With r2SCAN meta-GGA, we obtain for the (10-1) surface of K2LiTa6O12(PO4)3 (P1) a surface energy of 0.9 J/m2. Calculations on Cu2GeTe2S (101) (No. 44) with r2SCAN+rVV10 yield a surface energy of 0.4 J/m2. With r2SCAN meta-GGA, we obtain for TmFe6Sn6 (11-20) (No. 191) a work function of 4.0 eV. Calculations on BiPd2Te3 (No. 4) with r2SCAN meta-GGA yield a density of 8.90 g/cm³, an energy above competing phases of 24 meV/atom, a cohesive energy of 3.20 eV/atom and a states at Fermi level of 0.54 per eV per atom. Calculations on zincblende zinc sulfide with the study of doping limits (r2SCAN+rVV10, against HSE06's band edges) yield a p-type doping limit above the valence-band top of -0.41 eV and a n-type doping limit below the conduction-band bottom of 0.19 eV. Calculations on Au3(BN4O12)(NO2)4(NO3)12 (No. 2) with HSE06+D3 yield a computed band gap of 3.4 eV. With r2SCAN+rVV10, we obtain for Cu2CdSiSe2S2 (100) (No. 5) an ionization potential of 5.1 eV. With r2SCAN meta-GGA, we obtain for CsSn4S8 (No. 166) a formation energy of -0.6 eV/atom.